With r2SCAN+rVV10, we obtain for a rutile-type TiO₂(110) slab with 2.6 HBr per nm² adsorbed on its originally bare surface (simulation cell with a 1.15 nm² cross-section parallel to the surface) (remark: from a provisional projection; sensitive to the slab's thickness) an average O-Ti back-bond ICOHP before surface modification (bonds that stay intact, surface O that receives 1 added H) of -6.06 eV and a ⟨ICOHP⟩ of intact O–Ti backbonds, after modification, surface O with 1 added H of -3.71 eV.